When YRh2Si (space group P6_3/mmc, No. 194) is calculated with r2SCAN, the spectral reflectance R(λ) at 450 nm is 55 %, the spectral reflectance R(λ) at 550 nm is 59 %, the spectral reflectance R(λ) at 633 nm is 61 % and the spectral reflectance R(λ) at 650 nm is 61 %. We ran r2SCAN on MgRh2Zn (space group P4/mmm) and found that its zinc electric field gradient (Vzz) is 0.41 ×10²¹ V/m², its zinc electric field gradient (EFG) asymmetry parameter is 0.00, its size of the Zn NMR quadrupolar coupling CQ is 1.20 MHz and its position of the highest-frequency peak in the zinc NQR spectrum is 0.361 MHz. When CaGa2Sb2 (space group R-3m) is calculated with r²SCAN+rVV10, the ε′(633 nm) is 20 and the imaginary part of the relative permittivity at 633 nm is 9.9. When CsSr2Br5 (space group Immm, No. 71) is calculated with r²SCAN+rVV10, the electron DOS effective mass is 0.84 m₀, the NC (300 K) is 1.9e+19 cm⁻³, the energy offset of the second conduction band from the first is 0.27 eV, the effective mass of a hole (m*h) is 8.8 m₀, the density-of-states mass md* for holes is 9.4 m₀ and the valence-band effective DOS at room temperature is 7.2e+20 cm⁻³. When Hf4InC2Bi (space group P-6m2) is calculated with r2SCAN, the imaginary part of the interband dielectric function at 0.5 eV is 58, the imaginary part of the interband dielectric function at 0.75 eV is 43, the imaginary part of the interband dielectric function at 1 eV is 30, the imaginary part of the interband dielectric function at 1.25 eV is 27, the imaginary part of the interband dielectric function at 1.5 eV is 20 and the imaginary part of the interband dielectric function at 2 eV is 15. We ran r²SCAN+U on La2NiRuO6 (space group R-3) and found that its E_f is -2.59 eV/atom. When vacancy-ordered double perovskite Rb2PdBr6 (space group Fm-3m) is calculated with r²SCAN+rVV10, the electron band mass is 0.46 m₀. We ran r2SCAN on Cu2AsS4 (space group I-42m) and found that its ε′(633 nm) is 5.5 and its imaginary part of the relative permittivity at 633 nm is 5.8.